{"compound": "InGaZnO4 quenched into the amorphous state at 270 K ps⁻¹", "system": "Ga atom (bonded to 5 O at 1.83 to 2.03 Å), defect-free, quenched sample 1", "method": "LAK on r2SCAN geometries", "remark": "such values missed their lab check; a learned potential made the glass", "⁷¹Ga quadrupolar coupling constant C_Q [MHz]": -9.5}
{"compound": "vitreous SiO2", "system": "one CH4 molecule, at one cell's lowest site, centred 3.51 Å from the nearest atom of the undisturbed glass, closest contact H to O 2.87 Å, at rest", "method": "r2SCAN+rVV10", "remark": "a learned potential made the glass", "7th highest harmonic frequency from the guest-only partial Hessian [cm^-1]": 1310, "8th highest harmonic frequency from the guest-only partial Hessian [cm^-1]": 1310, "9th highest harmonic frequency from the guest-only partial Hessian [cm^-1]": 1300, "10th highest harmonic frequency from the guest-only partial Hessian [cm^-1]": 150, "11th highest harmonic frequency from the guest-only partial Hessian [cm^-1]": 70}
{"compound": "the aqueous half-reaction [Fe(CN)3(H2O)3] + e⁻ ⇌ [Fe(CN)3(H2O)3]⁻", "system": "ligand, in any protonation state: cyanide", "method": "r2SCAN-D4/SMD//B3LYP-D4 with no outer waters and a literature proton hydration energy", "remark": "the same calculation in ωB97M-V/SMD missed its lab check; the method's mean absolute error on like measurements is 0.26 V; a species may have a lower form", "standard-state reduction potential referenced to SHE [V]": -0.15}
{"compound": "Lu-doped monoclinic Hf0.5Zr0.5O2 (P21/c) with Lu on 6.25% of cation sites and charge-compensating vacancies on 1.56% of O sites", "system": "clamped to the polar phase's (111) plane at +2% biaxial strain, in its own lowest orientation, one quasi-random Hf15Zr15Lu2O63 cell", "method": "r2SCAN+rVV10", "effective coordination number around Lu": 6.2, "mean bond length around Lu [Å]": 2.200, "effective coordination number around Hf": 6.7, "mean bond length around Hf [Å]": 2.124, "effective coordination number around Zr": 6.6, "mean bond length around Zr [Å]": 2.136}
{"compound": "theta-alumina", "system": "aluminum vacancy defect, charge 0, spin 3/2, on the Al site with 4 O at a mean 1.77 Å, about C2 symmetry, nucleus: O with 4 Al at 1.81 to 2.03 Å, 2.63 Å from the atom with the most spin, mean of 4 alike", "method": "DD-PBE0 on HSE06 geometries", "remark": "the ground state is unsure", "¹⁷O A_iso [MHz]": -2.34, "uniaxial hyperfine constant b of the oxygen-17 nucleus (A∥ = a + 2b) [MHz]": -1.64, "oxygen-17 quadrupole coupling constant (QCC) [MHz]": -1.00, "∫(ρ↑ − ρ↓) dV over the atom's Voronoi cell [electrons]": 0.025}
{"compound": "gaseous Al(tBu)Cl2⁻", "system": "doublet, anion of: (tert-butyl)dichloroaluminium", "method": "ωB97X-D3(BJ)", "net Hirshfeld charge on the Al atom [e]": 0.13, "Hirshfeld charge of the tBu ligand [e]": -0.41, "Hirshfeld charge q(Cl) per atom [e]": -0.36, "Hirshfeld spin population on the Al atom": 0.73, "Hirshfeld spin population on the tert-butyl ligand": 0.14, "Hirshfeld atomic spin population of each Cl": 0.07}
{"compound": "reaction Ir(hfac)(CO)* → Ir(hfac)* + CO* on Ir(211)", "system": "hfac: hexafluoroacetylacetonate", "method": "harmonic transition-state theory on r2SCAN+rVV10//rev-vdW-DF2", "remark": "the same calculation in rev-vdW-DF2 missed its lab check on barriers", "log10 k_f(200 °C) in s⁻¹": 10.7, "log10 k_f(300 °C) in s⁻¹": 11.2, "log10 k_f(400 °C) in s⁻¹": 11.6, "log10 of the reverse rate constant in s⁻¹ at 300 °C, per site at unit coverages": 6.9}
{"compound": "amorphous In-Ga-Zn-O (In:Ga:Zn = 1:1:2)", "system": "O atom (neighbours Ga at 1.87 Å (which has 4 O), Zn at 2.01 Å (4 O), Ga at 2.15 Å (5 O), In at 2.22 Å (5 O)), defect-free, quenched sample 3, 1 eV broadening, energy scale calibrated to ZnO's measured peak", "method": "r2SCAN with a full core hole", "remark": "not checked against measurements; a learned potential made the glass", "oxygen K-edge photoabsorption cross section at peak 1 of 3 [Mb]": 1.02, "oxygen K-edge photoabsorption cross section at peak 2 of 3 [Mb]": 1.01, "O K-edge NEXAFS cross section at the 3rd of 3 maxima [Mb]": 1.01}